iPr-amd* + HCOOH* → HiPr-amd* + HCOO* on the Cu(111) surface, HiPr-amd: N,N'-diisopropylacetamidine, iPr-amd: N,N'-diisopropylacetamidinate by harmonic transition-state theory on rev-vdW-DF2 (remark: this method missed its lab check on barriers) -> base-10 logarithm of the per-site forward rate constant in s⁻¹ at 200 °C and unit coverages 11.2, base-10 logarithm of the per-site forward rate constant in s⁻¹ at 300 °C and unit coverages 11.2, base-10 logarithm of the per-site forward rate constant in s⁻¹ at 400 °C and unit coverages 11.2, log10 of the reverse rate constant in s⁻¹ at 300 °C, per site at unit coverages 6.9
reaction Mo(N(CH3)2)4* → Mo(N(CH3)2)3* + N(CH3)2* on Mo(110) by harmonic transition-state theory on RPBE//rev-vdW-DF2 -> base-10 logarithm of the forward reaction rate constant in s⁻¹ at 200 °C 13.0, base-10 logarithm of the forward reaction rate constant in s⁻¹ at 300 °C 13.1, base-10 logarithm of the forward reaction rate constant in s⁻¹ at 400 °C 13.1, log10 of the reverse rate constant in s⁻¹ at 300 °C, per site at unit coverages -6.6, log10 of the reactive sticking probability at 300 °C -4.9
reaction Ru(EtCp)2* + O* → Ru(EtCp)* + cyclo[C(CH2CH3)(O)CHCHCHCH]* on Ru(10-15) by harmonic transition-state theory on rev-vdW-DF2 (remark: this method missed its lab check on barriers; a much lower path may exist; only an estimate, as no saddle converged) -> base-10 logarithm of the per-site forward rate constant in s⁻¹ at 200 °C and unit coverages -5.1, base-10 logarithm of the per-site forward rate constant in s⁻¹ at 300 °C and unit coverages -2.1, base-10 logarithm of the per-site forward rate constant in s⁻¹ at 400 °C and unit coverages 0.0, log10 of the reverse rate constant in s⁻¹ at 300 °C, per site at unit coverages -7.9
elementary step Al(CH3)* → Al* + CH3* on the (111) surface of rhodium by harmonic transition-state theory on rev-vdW-DF2 (remark: this method missed its lab check on barriers) -> base-10 logarithm of the forward reaction rate constant in s⁻¹ at 200 °C 1.8, base-10 logarithm of the forward reaction rate constant in s⁻¹ at 300 °C 3.5, base-10 logarithm of the forward reaction rate constant in s⁻¹ at 400 °C 4.7, log10 of the reverse rate constant in s⁻¹ at 300 °C, per site at unit coverages 9.2
loss of one O atom from adsorbed HCOO to the W(110) surface, leaving HCO* and O* by harmonic transition-state theory on r2SCAN+rVV10//rev-vdW-DF2 (remark: the same calculation in rev-vdW-DF2 missed its lab check on barriers; the saddle has no imaginary mode on a rigid slab; the saddle is mainly another motion than the bond's breaking) -> base-10 logarithm of the forward reaction rate constant in s⁻¹ at 200 °C 10.6, base-10 logarithm of the forward reaction rate constant in s⁻¹ at 300 °C 11.0, base-10 logarithm of the forward reaction rate constant in s⁻¹ at 400 °C 11.3, log10 of the reverse rate constant in s⁻¹ at 300 °C, per site at unit coverages -5.7
reaction Al(Me-amd)(CH3)2* → Al(CH3)2* + Me-amd* on Ni(111), Me-amd: N,N'-dimethylacetamidinate by harmonic transition-state theory on RPBE//rev-vdW-DF2 (remark: the reactant is unbound in this method, so this means little) -> base-10 logarithm of the forward reaction rate constant in s⁻¹ at 200 °C 8.7, base-10 logarithm of the forward reaction rate constant in s⁻¹ at 300 °C 9.5, base-10 logarithm of the forward reaction rate constant in s⁻¹ at 400 °C 10.1
surface reaction Al(C2H5)3I_ads → Al(C2H5)2I_ads + C2H5_ads at the Al-terminated (001) surface of θ-CuAl2 by harmonic transition-state theory on RPBE//rev-vdW-DF2 (remark: the saddle is mainly another motion than the bond's breaking) -> base-10 logarithm of the forward reaction rate constant in s⁻¹ at 200 °C 8.0, base-10 logarithm of the forward reaction rate constant in s⁻¹ at 300 °C 8.7, base-10 logarithm of the forward reaction rate constant in s⁻¹ at 400 °C 9.2, log10 of the reverse rate constant in s⁻¹ at 300 °C, per site at unit coverages 4.2
the reaction CH2NH* → CHNH* + H* on Ni/Si-terminated NiSi(010) (axes b < a < c) by harmonic transition-state theory on rev-vdW-DF2 (remark: this method missed its lab check on barriers) -> base-10 logarithm of the forward reaction rate constant in s⁻¹ at 200 °C 4.0, base-10 logarithm of the forward reaction rate constant in s⁻¹ at 300 °C 5.7, base-10 logarithm of the forward reaction rate constant in s⁻¹ at 400 °C 6.9, log10 of the reverse rate constant in s⁻¹ at 300 °C, per site at unit coverages 7.1, log10 of the reactive sticking probability at 300 °C 0.0
the reaction TiI4* + Si* → TiI3* + SiI* on Si-terminated C49-TiSi2(021) (axes a < c < b) by harmonic transition-state theory on rev-vdW-DF2 (remark: this method missed its lab check on barriers; the surface itself rearranges) -> base-10 logarithm of the per-site forward rate constant in s⁻¹ at 200 °C and unit coverages 8.0, base-10 logarithm of the per-site forward rate constant in s⁻¹ at 300 °C and unit coverages 8.7, base-10 logarithm of the per-site forward rate constant in s⁻¹ at 400 °C and unit coverages 9.3, log10 of the reverse rate constant in s⁻¹ at 300 °C, per site at unit coverages 5.2
elementary step MoO(OH)Cl2* + * → MoO2Cl2* + H* on tetragonal MoSi2(112) with Si termination by harmonic transition-state theory on optB88-vdW//rev-vdW-DF2 (remark: the same calculation in rev-vdW-DF2 missed its lab check on barriers) -> base-10 logarithm of the forward reaction rate constant in s⁻¹ at 200 °C 0.9, base-10 logarithm of the forward reaction rate constant in s⁻¹ at 300 °C 3.0, base-10 logarithm of the forward reaction rate constant in s⁻¹ at 400 °C 4.6, log10 of the reverse rate constant in s⁻¹ at 300 °C, per site at unit coverages -1.0
Co(cyclo[CCHCHCHCH])(CO)2* dissociation to Co(CO)2* + cyclo[CCHCHCHCH]* over the Al/Co-terminated (110) facet of CoAl by harmonic transition-state theory on RPBE//rev-vdW-DF2 (remark: no saddle, and the path may rise further) -> base-10 logarithm of the forward reaction rate constant in s⁻¹ at 200 °C 1.4, base-10 logarithm of the forward reaction rate constant in s⁻¹ at 300 °C 3.6, base-10 logarithm of the forward reaction rate constant in s⁻¹ at 400 °C 5.1, log10 of the reverse rate constant in s⁻¹ at 300 °C, per site at unit coverages 7.5
transfer of one hydrogen atom from adsorbed AlH(N(CH3)2) to the Al/Sc-terminated Al3Sc(111) surface (leaving adsorbed Al(N(CH3)2)) by harmonic transition-state theory on rev-vdW-DF2 (remark: this method missed its lab check on barriers) -> base-10 logarithm of the forward reaction rate constant in s⁻¹ at 200 °C 8.4, base-10 logarithm of the forward reaction rate constant in s⁻¹ at 300 °C 9.4, base-10 logarithm of the forward reaction rate constant in s⁻¹ at 400 °C 10.2, log10 of the reverse rate constant in s⁻¹ at 300 °C, per site at unit coverages 9.1
loss of one H atom from adsorbed CH2NCH to the Ir(111) surface, leaving CHNCH* and H* by harmonic transition-state theory on rev-vdW-DF2 (remark: this method missed its lab check on barriers) -> base-10 logarithm of the forward reaction rate constant in s⁻¹ at 200 °C 5.8, base-10 logarithm of the forward reaction rate constant in s⁻¹ at 300 °C 7.1, base-10 logarithm of the forward reaction rate constant in s⁻¹ at 400 °C 8.0, log10 of the reverse rate constant in s⁻¹ at 300 °C, per site at unit coverages 8.2
CNH(ads) → CN(ads) + H(ads) on Al-terminated γ-TiAl(110) by harmonic transition-state theory on optB88-vdW//rev-vdW-DF2 (remark: the same calculation in rev-vdW-DF2 missed its lab check on barriers) -> base-10 logarithm of the forward reaction rate constant in s⁻¹ at 200 °C 4.2, base-10 logarithm of the forward reaction rate constant in s⁻¹ at 300 °C 5.8, base-10 logarithm of the forward reaction rate constant in s⁻¹ at 400 °C 6.9, log10 of the reverse rate constant in s⁻¹ at 300 °C, per site at unit coverages 0.6
Ta(CH3)3Cl2* + AlCl3* -> Ta(CH3)3Cl* + AlCl4* on Al-terminated Al3Ta (110) by harmonic transition-state theory on optB88-vdW//rev-vdW-DF2 (remark: the same calculation in rev-vdW-DF2 missed its lab check on barriers; an adsorbed state has a lower form, perhaps behind a barrier; the barrier may be too low, as DFT didn't follow the whole path) -> base-10 logarithm of the per-site forward rate constant in s⁻¹ at 200 °C and unit coverages 6.3, base-10 logarithm of the per-site forward rate constant in s⁻¹ at 300 °C and unit coverages 7.1, base-10 logarithm of the per-site forward rate constant in s⁻¹ at 400 °C and unit coverages 7.7
the reaction AlH2(acac)* → AlH(acac)* + H* on Al/Ni-terminated NiAl(110), acac: acetylacetonate by harmonic transition-state theory on optB88-vdW//rev-vdW-DF2 (remark: the same calculation in rev-vdW-DF2 missed its lab check on barriers) -> base-10 logarithm of the forward reaction rate constant in s⁻¹ at 200 °C 13.0, base-10 logarithm of the forward reaction rate constant in s⁻¹ at 300 °C 13.1, base-10 logarithm of the forward reaction rate constant in s⁻¹ at 400 °C 13.1, log10 of the reverse rate constant in s⁻¹ at 300 °C, per site at unit coverages 11.6, log10 of the reactive sticking probability at 300 °C 0.0
elementary step CH3NCH* + * → CH3NC* + H* on RuAl(100) with Al termination by harmonic transition-state theory on RPBE//rev-vdW-DF2 -> base-10 logarithm of the forward reaction rate constant in s⁻¹ at 200 °C 0.9, base-10 logarithm of the forward reaction rate constant in s⁻¹ at 300 °C 3.0, base-10 logarithm of the forward reaction rate constant in s⁻¹ at 400 °C 4.4, log10 of the reverse rate constant in s⁻¹ at 300 °C, per site at unit coverages 9.8
I* + H2O* → OH* + HI* on Si-terminated Mo3Si(110) by harmonic transition-state theory on optB88-vdW//rev-vdW-DF2 (remark: the same calculation in rev-vdW-DF2 missed its lab check on barriers) -> base-10 logarithm of the per-site forward rate constant in s⁻¹ at 200 °C and unit coverages 5.3, base-10 logarithm of the per-site forward rate constant in s⁻¹ at 300 °C and unit coverages 6.5, base-10 logarithm of the per-site forward rate constant in s⁻¹ at 400 °C and unit coverages 7.4, log10 of the reverse rate constant in s⁻¹ at 300 °C, per site at unit coverages 10.8
dissociation of cyclo[C(CH3)(SiCl2)CHCHCHCH]* into cyclo[C(CH3)(SiCl)CHCHCHCH]* and Cl* on the Si-terminated PtSi(011) surface (axes b < a < c) by harmonic transition-state theory on optB88-vdW//rev-vdW-DF2 (remark: the same calculation in rev-vdW-DF2 missed its lab check on barriers) -> base-10 logarithm of the forward reaction rate constant in s⁻¹ at 200 °C 7.6, base-10 logarithm of the forward reaction rate constant in s⁻¹ at 300 °C 8.6, base-10 logarithm of the forward reaction rate constant in s⁻¹ at 400 °C 9.3